DFT results

monoclinic Co3Ir7 (C2/m), dilute-limit Ti incorporation by r2SCAN → dissolution energy of titanium -2.71 eV, enthalpy of solution of Ti at saturation 0.56 eV, Ti solute misfit volume ΔV 3.6 Å³
AlHf4N3 (P63/mmc), dilute Ti solute by r2SCAN → dissolution energy of titanium -0.51 eV, enthalpy of solution of Ti at saturation 0.10 eV, Ti solute misfit volume ΔV -3.8 Å³